With RPBE//r²SCAN+rVV10, we obtain for the etch step (*O)2SiF2 + HF(g) + H2O(g) → (*O)SiF3 + *OH + H2O(g) (HF breaking the Si-O back bond, with H2O as the proton's relay; once the site has reacted with 1 HF) on α-cristobalite SiO₂(101) with 4.9 Q3 silanols per nm² (simulation cell with a 1.63 nm² cross-section parallel to the surface) (remark: r2SCAN+rVV10 missed its lab check on barriers; the saddle may be that of another motion) an activation barrier relative to the adsorbed state of 0.95 eV, a transition state energy with respect to the separated reactants of 0.26 eV, a backward barrier from the adsorbed product state of 0.61 eV and an overall barrier height with desorption, max(E_j − E_i) for state j after state i of 1.27 eV.
With RPBE//r²SCAN+rVV10, we obtain for the reaction O-H* + O-MoO2Cl* → (O)2MoO2* + HCl (later ligand exchange; following O-H* + MoO2Cl2 → O-MoO2Cl* + HCl; the grafted Mo is bonded to two O of the surface) on hydroxylated m-HfO₂(-111) with 2.3 terminal and 2.3 bridging OH groups per nm² (cell cross-section 1.31 nm² parallel to the surface) (remark: r2SCAN+rVV10 missed its lab check on barriers; a higher saddle may lie on the way; a lower path may exist; the saddle may be that of another motion) an activation energy of 3.12 eV and a reverse barrier height with respect to an intermediate of 0.05 eV.
With HSE06-D3(BJ)//r²SCAN+rVV10, we obtain for the reaction CH3* + H* → CH4(g) (recombinative desorption) at two neighbouring top atoms (Ga-CH3 and Ga-H) on Al₀.₂₅Ga₀.₇₅N(0001) with H background coverage around the reaction site (three out of four top-layer atoms carry H, 1.04 nm² simulation cell) (remark: r2SCAN+rVV10 missed its lab check on barriers; one random arrangement of the alloy) an activation energy of 2.59 eV and a backward barrier from the adsorbed products of 0.54 eV.
With RPBE//r²SCAN+rVV10, we obtain for the reaction SiH3CH3(g) → SiH3* + CH3* (dissociative adsorption) at neighbouring atoms of two dimers in one row (bare Ge and bare Ge) on otherwise H-covered Si(001)-2×1 (2.36 nm² cell) (remark: r2SCAN+rVV10 missed its lab check on barriers) an activation barrier relative to the adsorbed state of 1.26 eV, an E_TS relative to separated reactants of 1.34 eV, a reverse barrier of 2.63 eV and an energetic span δE, max(E_j − E_i) with state j after state i of 1.34 eV.
With rev-vdW-DF2//r²SCAN+rVV10, we obtain for the reaction H2O(g) → OH* + H* (dissociative adsorption) at the two atoms of one dimer (bare Si and bare Si) on otherwise hydrogen-terminated Si(001) 2x1 surface (cell cross-section 2.36 nm² parallel to the surface) (remark: r2SCAN+rVV10 missed its lab check on barriers) an activation barrier relative to the adsorbed state of 0.22 eV, an E_TS relative to separated reactants of -0.45 eV and a reverse barrier of 2.08 eV.
With HSE06-D3(BJ)//r²SCAN+rVV10, we obtain for the reaction N-H* + Si3H8 → N-SiH(SiH3)2* + H2 on a-Si₃N₄ surface bearing 4.3 NH₂ groups and 4.3 NH groups per nm² (cell footprint 1.16 nm²) (remark: r2SCAN+rVV10 missed its lab check on barriers; a higher saddle may lie on the way; a lower path may exist; its edge-sharing tetrahedra may be unusually reactive; one patch of a glass that a learned potential made; the slab has a lower form) an activation energy from the adsorbed state of 1.42 eV and an E_TS relative to the separated reactants of 0.62 eV.
With rev-vdW-DF2//r²SCAN+rVV10, we obtain for the etch step *PtF2 + *F → PtF3(g) (the Pt is an adatom, and takes F from the terrace) on Pt(111) with 0.9×10¹⁴ F/cm² on its terrace (simulation cell with a 1.07 nm² cross-section parallel to the surface) (remark: not checked against measurements; its electronic state is in doubt) an activation energy of 0.61 eV and a backward barrier from the adsorbed product state of 0.98 eV.
With r²SCAN+rVV10, we obtain for the reaction N-H* + HfCpCl3 → N-HfCl3* + CpH (HfCpCl3 = trichloro(cyclopentadienyl)hafnium) on AlN(0001) with 3/4 ML NH₂ and 1/4 ML NH₃ on the top-layer Al atoms (cell footprint 1.00 nm²) (remark: this method missed its lab check on barriers; the polar slab has an unscreened field; the saddle may be that of another motion) an activation energy from the adsorbed state of 1.55 eV and an E_TS relative to the separated reactants of 0.90 eV.
With HSE06-D3(BJ)//r²SCAN+rVV10, we obtain for the reaction O-H* + SiMe3(NC4H8) → O-SiMe3* + pyrrolidine (first ligand exchange) on OH-terminated α-Al₂O₃(0001) with a bridging-OH coverage of 15.3 per nm² (cell cross-section 1.37 nm² parallel to the surface) (remark: r2SCAN+rVV10 missed its lab check on barriers) an activation barrier relative to the adsorbed state of 2.04 eV, an E_TS relative to separated reactants of 1.05 eV, a backward barrier from the adsorbed products of 2.13 eV and an overall kinetic barrier for reaction and desorption (largest cumulative climb between any state and a later one) of 2.04 eV.
With HSE06-D3(BJ)//r²SCAN+rVV10, we obtain for the reaction C-H* + HfCl4 → C-HfCl3* + HCl (ligand exchange on a hydrogen-ended surface) on diamond(111), with one H on each top C atom (cell cross-section 0.88 nm² parallel to the surface) (remark: not checked against measurements) an activation barrier relative to the adsorbed state of 3.58 eV, an E_TS relative to separated reactants of 3.07 eV, a backward barrier from the adsorbed products of 1.17 eV and an overall kinetic barrier for reaction and desorption (largest cumulative climb between any state and a later one) of 3.58 eV.
With optB88-vdW//r²SCAN+rVV10, we obtain for the reaction O-H* + Mo(NMe2)4 → O-Mo(NMe2)3* + HNMe2 (Mo(NMe2)4 = tetrakis(dimethylamido)molybdenum) on a-TiO₂ with a surface OH coverage of 4.1 per nm² (cell footprint 1.46 nm²) (remark: r2SCAN+rVV10 missed its lab check on barriers; a lower path may exist; an electron probably moves on adsorption; one patch of a glass that a learned potential made) an activation energy from the adsorbed state of 0.50 eV.
Calculations on the reaction [C4H9O3P]H* + Mo(NtBu)2(NMe2)2 → [C4H9O3P]Mo(NtBu)2(NMe2)* + HNMe2 (Mo(NtBu)2(NMe2)2 = bis(tert-butylimido)bis(dimethylamido)molybdenum) at a full inhibitor layer of butylphosphonic acid (bound by BuPO3H2 → PC4H10O3* + ½ H2; 5.6 per nm²) on bare TiN(100) (1.78 nm² cell) with optB88-vdW//r²SCAN+rVV10 (remark: not checked against measurements; from a constrained structure, not a true saddle; its electronic state is in doubt) yield an activation energy from the adsorbed state of 9.46 eV.
Calculations on the reaction Si-O + H2O → Si-OH + H-O of one molecule with one Si-O bond in amorphous HfSiO4 (at one 1.61 Å bond picked as typical, with the attacked Si bonded to 4 O, and the leaving O to 1 Si and 2 Hf at angles of 96° and 159° to the bond) with r²SCAN on r²SCAN+rVV10 geometries (remark: barely checked against measurements; a learned potential made the glass; other bonds change too; probably about 0.2 eV too low, to judge by coupled cluster on molecules; the search is unsure in glasses with a metal; includes the molecule's move from another atom, where it may react more easily; the attacked bond doesn't fully break) yield an E_act with respect to the molecule's most favorable state next to the bond of 1.09 eV.
Calculations on the reaction O-H* + GaMe3 → O-GaMe2* + CH4 (first ligand exchange) on hydroxylated monoclinic ZrO2(-111), with 4.5 bridging OH per nm² (1.33 nm² cell) with RPBE//r²SCAN+rVV10 (remark: r2SCAN+rVV10 missed its lab check on barriers) yield an activation barrier relative to the adsorbed state of 1.24 eV, an E_TS relative to separated reactants of 1.21 eV and a backward barrier from the adsorbed products of 1.15 eV.
With rev-vdW-DF2//r²SCAN+rVV10, we obtain for the reaction SiH4(g) → SiH3* + H* (dissociative adsorption) at the two atoms of one dimer (bare Ge and bare Ge) on otherwise chlorine-terminated Ge(001) 2x1 surface (cell cross-section 2.56 nm² parallel to the surface) (remark: r2SCAN+rVV10 missed its lab check on barriers; the adsorbed state is at another site) an activation barrier relative to the adsorbed state of 0.85 eV and an energetic span δE, max(E_j − E_i) with state j after state i of 0.85 eV.
With rev-vdW-DF2//r²SCAN+rVV10, we obtain for the reaction Mo(PhEt)2 → Mo(PhEt)* + PhEt* (Mo(PhEt)2 = bis(ethylbenzene)molybdenum) at a full inhibitor layer of pyridine (bound by pyridine → C5H4N* + ½ H2; 4.6 per nm²), less one molecule per cell, on bare Mo(110) (1.54 nm² cell) (remark: not checked against measurements; from a constrained structure, not a true saddle) an activation energy from the adsorbed state of 5.12 eV.
Calculations on the reaction Ga(CH3)3(g) + NH2* → NH(Ga(CH3)2)* + CH4(g) (exchange with a surface group; the two bonds swap partners) at a surface Ga atom on GaN(0001) with H background coverage around the reaction site (three-quarters of the surface atoms H-terminated, an adjacent Ga among them, A = 1.05 nm² per cell) with RPBE//r²SCAN+rVV10 (remark: not checked against measurements; other bonds change too; the surface rearranged as it relaxed) yield an activation barrier relative to the start of the reaction pathway of 2.21 eV, an E_TS relative to separated reactants of 1.43 eV and a backward barrier from the adsorbed products of 1.51 eV.
Calculations on the reaction MoCl4* → MoCl3* + Cl* (further dissociation; following MoCl5 → MoCl4* + Cl*; the grafted Mo is bonded to three Cu of the surface) on clean Cu(111) (cell cross-section 0.88 nm² parallel to the surface) with rev-vdW-DF2//r²SCAN+rVV10 (remark: not checked against measurements; a lower path may exist; the saddle may be that of another motion) yield an activation energy of 0.47 eV and a reverse barrier of 0.04 eV.
With HSE06-D3(BJ)//r²SCAN+rVV10, we obtain for the reaction OH* + EtSH → SEt* + H2O (surface group's replacement) on hydroxylated bixbyite In2O3(111), with 3.4 bridging OH per nm² (1.78 nm² cell) (remark: not checked against measurements; a barrierless path may exist; a higher saddle may lie on the way; the saddle covers only a later part of the step) an activation barrier relative to the start of the reaction pathway of 0.30 eV, an E_TS relative to separated reactants of -1.17 eV, a backward barrier from the adsorbed products of 0.49 eV and an overall kinetic barrier for reaction and desorption (largest cumulative climb between any state and a later one) of 0.75 eV.
With RPBE//r²SCAN+rVV10, we obtain for the reaction CBr4(g) → CBr3* + Br* (dissociative adsorption; CBr3 goes to the As atom and Br to the Ga atom) at two bonded surface atoms (bare Ga and bare As) on bare GaAs(111)A(2×2) slab (cell cross-section 1.66 nm² parallel to the surface) (remark: r2SCAN+rVV10 missed its lab check on barriers) an activation barrier relative to the adsorbed state of 0.16 eV, an E_TS relative to separated reactants of 0.45 eV and an energetic span δE, max(E_j − E_i) with state j after state i of 0.45 eV.
With r²SCAN on r²SCAN+rVV10 geometries, we obtain for the reaction Si-Si + NH3 → Si-NH2 + H-Si of one molecule with one Si-Si bond in a-SiOₓ (x = 1.5, Si₄₄O₆₆ model) (at one 2.34 Å bond picked as typical, with the attacked Si bonded to 2 O and 2 Si, and the leaving Si to 4 Si at angles of 96°, 97° and 104° to the bond) (remark: barely checked against measurements; the glass is a bond-switching model; other bonds change too; probably about 0.2 eV too low, to judge by coupled cluster on molecules; the highest of 2 saddles; includes the molecule's move from another atom, where it may react more easily) an E_act with respect to the molecule's most favorable state next to the bond of 3.24 eV.
Calculations on the reaction H* + H* → H2(g) (recombinative desorption) at the two atoms of one dimer (Si-H and Si-H) on H-covered Si0.25Ge0.75(001)-2×1 (2.51 nm² cell) with HSE06-D3(BJ)//r²SCAN+rVV10 (remark: r2SCAN+rVV10 missed its lab check on barriers; one random arrangement of the alloy) yield an activation energy of 2.61 eV and a backward barrier from the adsorbed products of 0.55 eV.
With r²SCAN+rVV10, we obtain for the ligand transfer F* + HCl → Cl* + HF, which hands Cl to a top Ga atom (originally bonded to 5 F) on GaF3(01-12) at its fivefold site (2.01 nm² cell) (remark: this method missed its lab check on barriers; a higher saddle may lie on the way; no saddle was found; the ligand ends on another atom) an E_a from the initial state of the path of 1.00 eV.
Calculations on the etch step CCl4(g) → CCl3 (on 1 Ru) + Cl (on 1 Ru), where the CCl3 is held only through its Cl, with no bond from its C to the surface (CCl4 breaking its C-Cl bond) on clean RuAl(110) slab (simulation cell with a 1.00 nm² cross-section parallel to the surface) with r²SCAN+rVV10 (remark: not checked against measurements; r2SCAN+rVV10's magnetism here may be an artefact) yield an activation barrier relative to the adsorbed state of 0.16 eV, a transition state energy with respect to the separated reactants of -1.28 eV and a highest overall barrier between any state and a later state on the energy profile of 0.16 eV.